{"formula": "ordered GeS₀.₅Te₀.₅", "sg": "Cm, no. 8", "xc": "r2SCAN", "lattice parameter a [Å]": 7.700, "cell length b [Å]": 4.002, "cell parameter along the c axis [Å]": 13.31, "mass density [g cm⁻³]": 5.111, "mean NN distance [Å]": 2.585, "conventional unit cell angle β [degrees]": 105.0}